Computed values

barium copper sulfur fluoride (BaCuSF) in P4/nmm by DFT (r2SCAN) → mean phonon frequency (Ba) 105 cm-1, mean phonon frequency (Cu) 81 cm-1, mean phonon frequency (S) 209 cm-1, mean phonon frequency (F) 242 cm-1
Fe2La2O3S2 in I4/mmm by DFT (r2SCAN) → mean phonon frequency (La) 135 cm-1, mean phonon frequency (Fe) 156 cm-1, mean phonon frequency (O) 372 cm-1, mean phonon frequency (S) 206 cm-1
O6SeY2 in I4_1/acd by DFT (r2SCAN) → mean phonon frequency (Y) 187 cm-1, mean phonon frequency (Se) 338 cm-1, mean phonon frequency (O) 450 cm-1
BNiO5Rh in P-1 by r²SCAN+U → mean phonon frequency 466 cm-1, Debye temperature of the mean phonon frequency 894 K, widest phonon gap 39 cm-1, zero point energy 86.6 meV/atom, isochoric specific heat at 298 K 0.523 J/(g K)